Computed values

Calculations on an In atom (neighbours O at 2.06, 2.12, 2.15 and 2.16 Å; nearest metal Zn at 2.82 Å; 2.1 Å from the defect) at an O vacancy with one H 3.0 Å away (charge 0; as H on metal; the missing O was bonded to 1 In, 1 Ga and 1 Zn; the metals nearest to the vacant site are Zn at 1.7 Å, In at 2.1 Å, Ga at 2.5 Å, Zn at 3.2 Å and Zn at 3.5 Å) in amorphous InGaZnO4 (cooled at 270 K/ps) with r²SCAN (remark: a learned potential made the glass; this form is never the stable one in HSE06) yield a s-projected atomic spin population (PAW sphere) of 0.034 electrons, a p component of the local spin magnetization in the PAW sphere of 0.043 electrons and a n$_d$↑ − n$_d$↓ in the atom's PAW sphere of 0.023 electrons.